PBEsol predicts that the (001) surface of MnGaSn (I4/mmm) (18.3 Å film) has a DOS near EF (about ±0.2 eV) of 0.667 states/eV per atom, a spin polarization ratio near the Fermi energy of 15.88 % and a max. atomic spin moment ms of 2.301 μB.
vdW-DF2 predicts that Ti8Zn (I4/mmm) has a DOS near EF (about ±0.2 eV) of 1.380 states/eV per atom.
r²SCAN+SOC predicts that the (110) surface of AuAg (Pmma) (12.2 Å film) has a DOS near EF (about ±0.2 eV) of 0.279 states/eV per atom.
rMS-RPBEl predicts that the (001) surface plane of rock-salt thorium monocarbide (No. 225) (7.9 Å film) has a DOS near EF (about ±0.2 eV) of 0.375 states/eV per atom.
r²SCAN predicts that the (10-10) surface plane of Al3MnSc3Si2 (No. 189) (22.8 Å film) (remark: not the ground state) has a DOS near EF (about ±0.2 eV) of 0.422 states/eV per atom, a spin polarization ratio near the Fermi energy of -40.65 % and a max. atomic spin moment ms of 2.982 μB.
PBEsol predicts that the (110) surface plane of Ga2Zn4Y (No. 65) (7.7 Å film) has a DOS near EF (about ±0.2 eV) of 0.345 states/eV per atom.
PBEsol gives the (001) surface plane of Ru6Ti5Sb (No. 71) (6.5 Å film) a DOS near EF (about ±0.2 eV) of 0.790 states/eV per atom.
r²SCAN gives the (10-10) surface plane of Cu2LaMg (No. 194) (4.0 Å film) (remark: doubtful) a DOS near EF (about ±0.2 eV) of 0.934 states/eV per atom.
r²SCAN gives a (100) film of CrP2 (about 7 Å thick, with W for the outermost Cr) a DOS near EF (about ±0.2 eV) of 0.496 states/eV per atom.
vdW-DF3-opt1 predicts that the (110) surface plane of RhRuTi2 (No. 225) (10.8 Å film) has a DOS near EF (about ±0.2 eV) of 0.695 states/eV per atom.
LDA predicts that Au3Sb2 (No. 72) has a DOS near EF (about ±0.2 eV) of 0.419 states/eV per atom.
HSE06 gives CuNi2Co2 (No. 164) a DOS near EF (about ±0.2 eV) of 0.378 states/eV per atom, a spin polarization ratio near the Fermi energy of -44.34 % and a max. atomic spin moment ms of 2.071 μB.
HISS gives the (010) surface plane of Ta4CN (No. 12) (4.6 Å film) a DOS near EF (about ±0.2 eV) of 0.392 states/eV per atom.
PBEsol gives SnPtLu (No. 189) a DOS near EF (about ±0.2 eV) of 0.331 states/eV per atom.
HSE06 gives the (10-10) surface of Ca2Pd4InSn (P-3m1) (7.9 Å film) (remark: doubtful) a DOS near EF (about ±0.2 eV) of 0.399 states/eV per atom.
HISS gives the (100) surface plane of HgSnS2 (No. 2) (11.2 Å film) a DOS near EF (about ±0.2 eV) of 0.226 states/eV per atom.
HSE06 predicts that the (110) surface plane of ZnCoY2 (No. 123) (7.2 Å film) (remark: doubtful) has a DOS near EF (about ±0.2 eV) of 0.634 states/eV per atom.
MS-B86bl gives CrHf2N3 (No. 139) a DOS near EF (about ±0.2 eV) of 0.306 states/eV per atom, a spin polarization ratio near the Fermi energy of 12.20 % and a max. atomic spin moment ms of 2.845 μB.
HISS predicts that a (101) thin film of ZnW4Ta5 (about 13 Å thick ({510} on the underlying cubic axes), with Hf for the outermost Ta) has a DOS near EF (about ±0.2 eV) of 0.535 states/eV per atom.
PBEsol gives the (11-20) surface plane of MoAs (molybdenum monoarsenide) (No. 187) (8.3 Å film) a DOS near EF (about ±0.2 eV) of 0.846 states/eV per atom.
optPBE-vdW gives the (110) surface plane of HfY4N5 (No. 87) (21.3 Å film) a DOS near EF (about ±0.2 eV) of 0.210 states/eV per atom.
optB88-vdW predicts that the (001) surface of Sr3Au2Sn2 (C2/m) (7.6 Å film) has a DOS near EF (about ±0.2 eV) of 0.929 states/eV per atom.
HSE06 gives the (100) surface plane of IrSrGe3 (No. 107) (13.3 Å film) a DOS near EF (about ±0.2 eV) of 0.345 states/eV per atom.
r²SCAN predicts that CoFe3Mn3 (No. 160) (remark: not the ground state) has a DOS near EF (about ±0.2 eV) of 0.692 states/eV per atom, a spin polarization ratio near the Fermi energy of -54.61 % and a max. atomic spin moment ms of 3.694 μB.
r²SCAN predicts that the (100) surface of SrCa2Pd2 (P4/mbm) (7.9 Å film) (remark: doubtful) has a DOS near EF (about ±0.2 eV) of 0.384 states/eV per atom.
PBEsol gives the (110) surface plane of Rh2WMg (No. 123) (8.1 Å film) a DOS near EF (about ±0.2 eV) of 0.763 states/eV per atom.
HSE06 gives the (11-20) surface plane of Ti2ZrHf6 (No. 191) (9.7 Å film) a DOS near EF (about ±0.2 eV) of 0.914 states/eV per atom.
PBEsol gives CuK2O2 (No. 139) a DOS near EF (about ±0.2 eV) of 0.823 states/eV per atom, a spin polarization ratio near the Fermi energy of -99.85 %, a G_VRH of 15.23 GPa, an isotropic Young's modulus in the Voigt–Reuss–Hill (VRH) scheme of 39.53 GPa, a second-order elastic constant C11 of 42.25 GPa and a second-order elastic constant C12 of 24.20 GPa.
PBEsol predicts that the (11-20) surface plane of CuPdLa2Ge2 (No. 187) (4.3 Å film) has a DOS near EF (about ±0.2 eV) of 1.139 states/eV per atom.
PBEsol gives a (11-20) thin film of VTi2WC4 (about 8 Å thick) a DOS near EF (about ±0.2 eV) of 0.410 states/eV per atom.
HSE06 predicts that the (100) surface plane of CuPtFe (No. 44) (5.4 Å film) has a DOS near EF (about ±0.2 eV) of 0.402 states/eV per atom and a max. atomic spin moment ms of 3.487 μB.
HSE12s gives the (110) surface plane of ZrScP2 (No. 123) (5.2 Å film) a DOS near EF (about ±0.2 eV) of 0.283 states/eV per atom.